Q: What does r2SCAN+rVV10 give for the removal of one surface atom as WCl3(g) on W(110), with half a layer of O in threefold hollows (2×1), after adsorbing 14.2 Cl per nm² (1.13 nm² cell) (remark: not checked against measurements; a rebuilt layer, which a real surface needn't reach; an upper bound)?
A: The energy of removal at the most favourable site found, using surface ligands where any are needed is 2.57 eV.